With r2SCAN on r2SCAN+rVV10 geometries, we obtain for a C atom (in C12H34N4Zr; bonded to 3 H and C; C-C 1.52 Å) of reacted Zr(NEtMe)4 (turned into C12H34N4Zr (with H2 from the slab, on O)) on (101) surface of α-cristobalite SiO2 with a single-silanol density of 4.9 nm⁻² (coverage 0.61 × 10¹⁴ cm⁻²) (remark: other products may be lower) a net Bader charge of the carbon atom in the ground state of -0.03 e, a Bader charge on core-ionised C, counting the hole's positive charge of -1.09 e and a ΔN_Bader of the adsorbate (core-hole state minus ground state, overestimates charge transfer) of 0.07.
Calculations on an In atom (bonded to 6 O; 3.79 Å from the defect) at an O vacancy (charge 0; the missing O was bonded to 2 In and 2 Zn; nearest metals In at 1.4 Å, Zn at 1.8 Å, In at 2.4 Å, Zn at 2.8 Å and In at 3.8 Å) in InGaZnO4 (amorphous) with LAK on r2SCAN geometries (remark: such values missed their lab check, which had only other elements; a learned potential made the glass) yield a ¹¹⁵In nuclear quadrupole coupling constant (C_Q) of 229 MHz.